Computed values

| formula | case | method | minimum Ru–H bond length [Å] | distance from Ru to its farthest bonded H neighbor [Å] | minimum Ru–Ru bond length [Å] | longest Ru–Ru bond length [Å] | surface–adsorbate Ru–Si bond length [Å] |
|---|---|---|---|---|---|---|---|
| Ru(0001), with a full layer of H in fcc hollows | surface Ru atom (bonded to 3 H and 9 Ru, and to Si of the adsorbate; 0.1 Å above the adsorbate-free surface's top heavy atom) beside intact adsorbed SiH3(NEt2), coverage 0.99 per nm² | r2SCAN+rVV10 | 1.87 | 1.93 | 2.65 | 2.75 | 2.90 |